DFT results

compound & symmetry & system & functional & remark & result \\
\hline
C2H6Cl5SeTa & Cmc21 & +2% biaxial strain in the (001) plane, other dimensions held & r2SCAN+D3(BJ) & doubtful & electron effective mass 5.50 m_e \\
MnRhCoSi & F$\bar{4}$3m & biaxial ε$_∥$ = -3%, (001) plane & HSE12 & - & density of states N(E) averaged over approximately E$_F$ ± 0.2 eV 0.192 states/eV per atom; spin polarisation near the Fermi level 58.98 %; maximum local spin moment 3.861 μB \\